- Sn/1T-PtS$_{2}$ monolayer (single adatom): r2SCAN+rVV10 minimum adatom–S distance in the ground-state adsorption geometry 2.67 Å, height h at the preferred adsorption site, above the top atom of the clean surface 1.89 Å, net Bader charge at the lowest-energy adsorption site 0.92 e, absolute Hirshfeld spin moment of the adatom at its most stable site 0.00 μ_B
- Zn/1T-SnS$_{2}$ monolayer (single adatom): r2SCAN+rVV10 (remark: may depend on the cell and k-mesh) d$_{TS}$(ad–S), shortest, lowest-barrier hop 2.22 Å, elevation above the unadsorbed surface's outermost atom at the activated state of the easiest hop 0.72 Å, Bader charge at the transition state for the most favourable hop 0.89 e, unsigned Hirshfeld spin moment of the adatom in the transition state for the easiest hop 0.01 μ_B
- Al/1T-ZrS$_{2}$ monolayer (single adatom): r2SCAN+rVV10 (remark: may depend on the cell and k-mesh) minimum adatom–S distance in the ground-state adsorption geometry 2.53 Å, height h at the preferred adsorption site, above the top atom of the clean surface 1.48 Å, net Bader charge at the lowest-energy adsorption site 1.15 e, absolute Hirshfeld spin moment of the adatom at its most stable site 0.00 μ_B
- one Mo atom coadsorbed with 0.25 monolayer of S on Pt(111): r2SCAN+rVV10 (remark: it has partly or wholly broken a bond of the surface; the program warned about an electronic state; the added element's arrangement is assumed) d$_{TS}$(ad–S), shortest, lowest-barrier hop 2.13 Å, elevation above the unadsorbed surface's outermost atom at the activated state of the easiest hop 0.19 Å, Bader charge at the transition state for the most favourable hop 1.30 e, unsigned Hirshfeld spin moment of the adatom in the transition state for the easiest hop 0.00 μ_B
- isolated Al atom adsorbed on 1L-WS$_{2}$ at +1.5% biaxial strain: r2SCAN+rVV10 (remark: may depend on the cell and k-mesh) d$_{TS}$(ad–S), shortest, lowest-barrier hop 2.60 Å, elevation above the unadsorbed surface's outermost atom at the activated state of the easiest hop 1.93 Å, Bader charge at the transition state for the most favourable hop 0.89 e, unsigned Hirshfeld spin moment of the adatom in the transition state for the easiest hop 0.08 μ_B